Crystal	Case	Method	Remark	Energy change from the stoichiometric interface (relative to O2 at 0 K, uncorrected) [eV per O added]
short-circuited Mo(110)/wurtzite Al0.67Sc0.33N(0001)/Mo(110) capacitor	8 cation planes thick, ordered alloy with zigzag chains of the rarer cation, bcc Mo strained to fit the film, single domain, with 1/3 O added for each outermost cation at its top interface, polarized toward the top interface	LDA on r²SCAN+rVV10 geometries	not checked against measurements; an interface reacted; includes any change in the interface's reconstruction	-4.77